Simulation summary

With r2SCAN+rVV10, we obtain for the band of the Si-O stretch of OH bonded to Si (mixed with the bend of OH bonded to Si; motion of the slab's own bonds; the higher in wavenumber of 2 such; 2 modes per cell) at the reacting site after the step O-Ru(C5H5)* + H2O + H2O → O-Ru(OH)* + CpH + H2O (earlier: RuCp2 binds at O-H and loses Cp as CpH) on (101) surface of α-cristobalite SiO2 with 4.9 Q³ silanols/nm² (1.6 nm² cell) (remark: such values missed their lab check in r2SCAN+rVV10; the product may have lower forms) an intensity-weighted ⟨ν̃_harm⟩ of 943 1/cm and a harmonic wavenumber with deuterium substituted for hydrogen of 939 1/cm.
Calculations on CH3CH2OH* → CH2CH2OH* + H* on Ru(0001) precovered with 2.0 CH2CHCHCH2/nm² (1.02 nm² cell) with RPBE//rev-vdW-DF2 (remark: not checked against measurements) yield a ΔEr (each adsorbed species calculated separately) of 0.31 eV.
With DFT-r2SCAN, we obtain for Li on Ga's site next to Ti on Ga's site in β-Ga2O3 in C2/m (in its lowest form at each charge) (remark: not checked against measurements) a relaxation volume in charge state 0 of 2.7 Å³.
With DFT-r2SCAN, we obtain for an O atom (bonded to 1 In and 3 Zn; 3.79 Å from the defect) at interstitial H (charge +1; as a hydroxyl; nearest metals Zn at 2.3 Å, Zn at 2.5 Å, Zn at 2.5 Å, In at 2.6 Å and Zn at 2.7 Å) in amorphous In-Zn-O with In:Zn = 1:2 (remark: such values missed their lab check; a learned potential made the glass; the sign means little, as η is near 1) a ¹⁷O quadrupole coupling constant (C_Q) of -2.64 MHz and a quadrupolar asymmetry of 0.94.
Calculations on a wurtzite Al0.86B0.14N(0001) capacitor with shorted MoSi2(110) electrodes (8 cation planes thick, ordered alloy with zigzag chains of the rarer cation, tetragonal MoSi2 strained to fit the film, abrupt single-domain model, planes counted from the interface that the polarization points away from) with r2SCAN+rVV10 (remark: not checked against measurements; an electrode reconstructed) yield an out-of-plane polar shift between the cation and anion sublattices at cation layer 7 of 0.55 Å and an out-of-plane polar shift between the cation and anion sublattices at cation layer 8 of 0.57 Å.
Calculations on an O atom (bonded to 3 In at 2.09 to 2.17 Å) in amorphous In-Zn-O with In:Zn = 2:1 (defect-free, quenched sample 3) with r2SCAN with semicore states (remark: such values missed their lab check; a learned potential made the glass) yield a ¹⁷O quadrupole coupling constant (C_Q) of -4.41 MHz.
Calculations on CCHCHCHCCHCHC(ads) → CCHCHCCCHCHC(ads) + H(ads) on the Pt(111) surface with optB88-vdW//rev-vdW-DF2 (remark: the same calculation in rev-vdW-DF2 missed its lab check) yield an ETS − EIS, with the adsorbed reactant as initial state of 0.68 eV.
With harmonic transition-state theory on RPBE//rev-vdW-DF2, we obtain for the reaction Mo((CH3)3CN)2Cl2* → Mo((CH3)3CN)2Cl* + Cl* on Mo(110) precovered with 24.0 B per nm² (1.75 nm² cell) (remark: an adsorbed state may be short-lived; the barrier may be far too high, as the path may not begin at the reactant's lowest pose; the search may have missed a lower arrangement of the layer; no saddle was found on the path; may be too fast, as any rise to the separated fragments isn't counted) a log10(kf/s⁻¹) at 200 °C of 9.1, a log10(kf/s⁻¹) at 300 °C of 10.3 and a log10(kf/s⁻¹) at 400 °C of 11.1.
Calculations on an O vacancy with added 2 F near the interface of SiO2 on the polar faces of 4H-SiC (5.0 Å into the amorphous SiO2 from interface 1, the Si face, (0001), of 4H-SiC against SiO2) with DFT-HSE06 (remark: one site in one model) yield a net spin magnetic moment in charge state 0 of 0.00 Bohr magnetons.
Calculations on gaseous OsOF4 (name: tetrafluorooxoosmium) with CCSD(T)//ωB97X-D3(BJ) (remark: not checked against measurements) yield a vertical ionization energy of 11.31 eV, an adiabatic ionization potential of 11.07 eV, an EA (vertical) of 2.47 eV, an AEA of 3.40 eV and a VDE (anion) of 3.88 eV.
With LAK on r2SCAN geometries, we obtain for a Zn atom (bonded to 5 O at 1.91 to 2.39 Å) in amorphous Ga-Zn-O with Ga:Zn = 5:1 (defect-free, quenched sample 7) (remark: such values missed their lab check; a learned potential made the glass; the sign means little, as η is near 1) a zinc-67 quadrupolar coupling C_Q of -25.6 MHz.
Calculations on polar orthorhombic (Pca21) ZrO2 with Al on 6.25% of the cation sites and Ta on 6.25% of the cation sites ((001) film at 0% biaxial strain, one quasi-random Zr28Al2Ta2O64 cell, lowest unconstrained path found for polarization reversal in 32 formula units) with HSE06 on r2SCAN+rVV10 geometries (remark: not checked against measurements) yield a switching barrier Eb of 17.6 meV per formula unit.
With DFT (LDA), we obtain for monoclinic (P21/c) Hf0.75Zr0.25O2 with Ti on 6.25% of the cation sites (stress-free, one quasi-random Hf23Zr7Ti2O64 cell) (remark: not checked against measurements) a tr(ε∞)/3 of 5.19.
With DFT-r2SCAN, we obtain for P trapped at a vacancy of Si in Ni2Si in Pnma (P next to 9 Ni, including the vacancy's formation, P taken from PH3 with release of H2, removed Si referred to the pure element) (remark: not checked against measurements) an energy of solution ΔE_sol (ZPE not included) of 0.40 eV and a zero-point-corrected energy of solution ΔE_sol of 0.22 eV.
With LAK on r2SCAN geometries, we obtain for an H on metal at an O vacancy holding one H (charge -1; with two electrons trapped on metals) in amorphous Ga-Zn-O with Ga:Zn = 1:1 (remark: such values missed their lab check, which had only other elements; a learned potential made the glass; some sites may ionize in a larger cell; some sites aren't minima in HSE06; some sites include a lasting rearrangement of the glass) a ²H C_Q magnitude (mean of 27 sites) of 0.073 MHz, a ²H C_Q magnitude (min. of 27 sites) of 0.046 MHz, a highest absolute value of C_Q(²H) across 27 sites of 0.093 MHz, a ²H C_Q magnitude std. dev. (1σ, 27 sites) of 0.012 MHz, a size of the quadrupole coupling C_Q of ²H, mean over the 3 sites where it's bonded to 1 Ga of 0.081 MHz and a size of the quadrupole coupling C_Q of ²H, mean over the 4 sites where it's bonded to 2 Ga of 0.084 MHz.
Calculations on a near-interfacial In DB backed by one O and two P in the Al2O3/InP(001) heterostructure (In-terminated substrate) (0.4 Å into the InP from interface 2, the lower cation-terminated (001) face of InP against Al2O3, total charge 0, reaction: In-H + H′2 → In-H′ + HH′) with RPBE + transition-state theory with a kT/h prefactor (remark: one path at one site in one model; not checked against measurements) yield a decadic logarithm of the forward rate constant in 1/s, corrected for zero-point energy, at 125 °C of 5.0 and a decadic logarithm of the forward rate constant in 1/s, corrected for zero-point energy, at 400 °C of 8.5.
With DFT-r2SCAN, we obtain for an O atom (bonded to 2 Ga and 2 Zn; to 1 Ga and 2 Zn without the defect; 3.29 Å from the defect) at an O vacancy holding one H (charge -1; as H on metal; the missing O was bonded to 3 Ga; nearest metals Ga at 1.2 Å, Ga at 1.8 Å, Ga at 2.8 Å, Ga at 2.9 Å and Zn at 3.5 Å) in amorphous Ga-Zn oxide (Ga:Zn = 2:1) (remark: such values missed their lab check; a learned potential made the glass; metals trap two of the electrons; the sign means little, as η is near 1) a ¹⁷O quadrupole coupling constant (C_Q) of -1.85 MHz and a quadrupolar asymmetry of 0.99.
With harmonic transition-state theory on r2SCAN+rVV10//rev-vdW-DF2, we obtain for the reaction Al(CH3)2* + CuI* → Al(CH3)2I* + Cu* on Al/Cu-terminated η2-CuAl(001) (axes b < c < a) (remark: the same calculation in rev-vdW-DF2 missed its lab check on barriers) a log10 of the forward rate constant in s⁻¹ at 200 °C, per site at unit coverages of 3.9, a log10 of the forward rate constant in s⁻¹ at 300 °C, per site at unit coverages of 5.4, a log10 of the forward rate constant in s⁻¹ at 400 °C, per site at unit coverages of 6.5 and a log10 of the reverse rate coefficient in s⁻¹ per surface site at 300 °C, for unit coverages of the reacting species of 9.3.
With RPBE on r2SCAN geometries, we obtain for vacancy-mediated Hf diffusion in trigonal V2N in P-31m, trigonal (on V's site, paired with a vacancy of V) (remark: not checked against measurements) a binding energy of the solute–vacancy pair (positive values mean binding) of 0.22 eV.
Calculations on the (V_In–P_In) defect complex in cubic InP in F-43m, cubic (charge -1, Cs symmetry, atom: the defect's P, with 4 P as neighbours) with DFT-r2SCAN (remark: further local modes may be missing) yield a maximum eigenvalue of the atom's 3×3 on-site Hessian block (all other atoms frozen) of 12.9 eV/Å², an on-site IFC (intermediate axis, other atoms fixed) of 10.8 eV/Å² and an on-site force constant along the softest direction (all other atoms fixed) of 10.8 eV/Å².
With DFT-PBEsol, we obtain for the band of the antisymmetric Mo-F stretch of F bonded to Mo (one mode per cell) at the reacting site after the step O-H* + O-MoF5* → (O)2MoF4* + HF (earlier: MoF6 binds at O-H and loses F as HF) on hydroxylated α-Al2O3(0001) with a bridging OH density of 15.3 nm⁻² (1.4 nm² cell) (remark: such values missed their lab check in r2SCAN+rVV10; the product may have lower forms; less sure, as it couples to atoms that were held) a wave number (harmonic) of 439 1/cm.
Calculations on H at an O vacancy near the interface of amorphous Al2O3 with SnO(001) (2.7 Å into the SnO from interface 1) with HSE06+D3(BJ) (remark: one site in one model; this method missed its lab check) yield an A_iso(119Sn) of the atom with the highest spin population, q = 0 of 523.2 MHz.
With r2SCAN+rVV10, we obtain for the reaction Si-H + NH3 → Si-NH2 + H2 of one molecule with one Si-H bond in hydrogenated a-Si containing 10 atomic percent hydrogen (represented by H12Si108) (at one 1.5 Å bond picked as typical, with the attacked Si bonded to H at 1.50, Si at 2.30, Si at 2.32 and Si at 2.32 Å, and the leaving H to 1 Si) (remark: a learned potential made the glass; some cells of the glass have a lower form) a change in zero-point energy on reaction, from the free gas and the empty glass to the reacted glass and the free by-product of -0.17 eV.
Calculations on an N atom (bonded to 1 H at 1.00 Å and 3 Ga at 1.96 Å; bonded to the added H; 3.9 Å into the GaN from the interface at the Ga face (0001) of GaN) at interstitial H (charge +1; 5.0 Å into the GaN from the interface at the Ga face (0001) of GaN) in a stack of pseudomorphic Al0.25Ga0.75N on GaN(0001) with HSE06 ΔSCF (remark: atoms' shifts narrowly missed their lab check; one small model of the interface; the alloy is an ordered stand-in) yield a ΔBE (N 1s, same atom, with defect minus without) of 1.26 eV.
Calculations on an O atom (bonded to 1 Ga and 3 Zn; 2.91 Å from the defect) at an O vacancy holding one H (charge -1; as H on metal; the missing O was bonded to 2 Ga and 2 Zn; nearest metals Ga at 1.6 Å, Zn at 1.7 Å, Zn at 2.0 Å, Ga at 2.5 Å and Zn at 3.4 Å) in non-crystalline InGaZnO4 formed by cooling at 3 kelvin per picosecond with HSE06 on r2SCAN geometries (remark: such values missed their lab check; a learned potential made the glass; it may ionize in a larger cell; metals trap two of the electrons, and in HSE06 such forms are almost never as stable as charge +1) yield a ¹⁷O quadrupole coupling constant (C_Q) of -3.85 MHz.
With r2SCAN on HSE06 geometries, we obtain for S on N's site next to interstitial H in BN in F-43m (charge +1, spin 1/2, about Cs symmetry, nucleus: B with 4 N at 1.53 to 1.59 Å, 2.21 Å from the atom with the most spin, mean of 2 alike) (remark: this charge is never the stable one; in a test radical the isotropic part was over 25% off the all-electron value) a ¹¹B isotropic HFCC of 13.8 MHz and an axial part b of the boron-11 hyperfine tensor (where A∥ = a + 2b) of 1.01 MHz.
With harmonic transition-state theory on RPBE//rev-vdW-DF2, we obtain for F loss from NbF5* to give NbF4* and F* on the Si-terminated (10-12) facet of NbSi2 already carrying 9.8 H adatoms per nm² (1.53 nm² cell) (remark: the layer rearranges into a higher form than its reference, and a lower one may exist; may be too fast, as any rise to the separated fragments isn't counted) a log10 of the reactive sticking coefficient at 300 °C, neglecting site blocking by the layer of -15.3.
Calculations on Zn on Si's site in 3C-SiC in F-43m (net spin 2 μB at charge 0 and 1 μB at charge -1) with DD-r2SCAN (remark: such values missed their lab check) yield a vertical emission energy for radiative capture of an electron by the defect in charge state 0 of 1.31 eV, a vertical photoionization energy for electron emission from charge state -1 of 1.97 eV, a vertical PL energy, valence band hole captured by the defect at q = -1 of 0.63 eV and a vertical excitation energy from the VBM to the defect level, initial charge state 0 of 1.29 eV.
With ωB97M-V/SMD//B3LYP-D4 with no outer waters, we obtain for the aqueous equilibrium [Zr(OH)2(H2O)6]²⁺ + C10H16N2O8 ⇌ [Zr(C10H14N2O8)(H2O)2]²⁺ + 6 H2O (ligand, in any protonation state: ethylenediaminetetraacetate) (remark: not checked against measurements, and ωB97M-V/SMD's mean absolute error on binding constants is 9.3 log units) a log K at 25 °C of 21.7 and a standard reaction free energy ΔG° at 25 °C of -123.9 kJ/mol.
Calculations on the (V_Ga–Si_Ga) defect complex in zincblende GaP in F-43m, cubic (charge +1, spin 3/2, about Cs symmetry, nucleus: P with 3 Ga at 2.34 to 2.37 Å, 3.92 Å from the atom with the most spin, mean of 2 alike) with DD-PBE0 on HSE06 geometries (remark: the ground state is unsure; the isotropic part lacks core polarization) yield a ³¹P isotropic hyperfine interaction a_iso of 113 MHz and a dipolar ³¹P hyperfine coupling T (A∥ = A_iso + 2T) of 61.4 MHz.
With r2SCAN+rVV10, we obtain for the ligand transfer F* + HBr → Br* + HF, which hands Br to a top Al atom (originally bonded to 6 F) on 6-coordinate surface site on α-AlF3(01-12) (1.92 nm² cell) a d(Br–Al) of the new bond in the product of 2.31 Å.
Calculations on the (Zr_Sc–N_O) defect complex in cubic Sc2O3 (charge -2, C1 symmetry) with RPBE at r2SCAN's lattice yield a mean separation of the defect's nitrogen atom from 3 neighbouring scandium atoms of 2.087 Å.